First-principles data

Task: estimate the DFT (PBEsol) result for Cd5Hg2S7 (R3m, rhombohedral).
Answer: calculated smallest direct gap 0.349 eV

Q: What does mBJ give for Sr2SnH8 (C2/m, monoclinic) ((001) biaxial strain, ε = +2%)?
A: The calculated smallest direct gap is 4.042 eV.

Task: estimate the WC result for Mg3BN3 (P4/mmm, tetragonal) ((100) biaxial strain, ε = +1.5%) (remark: doubtful: the gap is so narrow that the bands may be crossed or inverted).
Answer: calculated smallest direct gap 0.239 eV

Task: estimate the M06-SX result for Cd3HgTe4 (Fmm2, orthorhombic).
Answer: calculated smallest direct gap 1.159 eV
In the lab, Cd0.75Hg0.25Te (alloy, F-43m) shows an optical gap of 1.15 eV (film, electrodeposited as x = 0.72, annealed at 300 C with Hg loss, optical absorption).